DFT-r2SCAN predicts that Sr2NH (strontium nitride hydride) (P-3m1) has a theoretical lowest direct bandgap of 2.082 eV.

DFT-PBEsol predicts that Sc4NSe3 (Cmmm) has a Debye characteristic temperature from elastic data of 462.5 K.

DFT-r2SCAN predicts that TaZrAg (Cmme) has a formation energy from the elements of 0.04 eV atom⁻¹.

B1WC predicts that WSTe (P-3m1) (+2.4% equibiaxial strain in (0001)) has a theoretical lowest direct bandgap of 1.937 eV.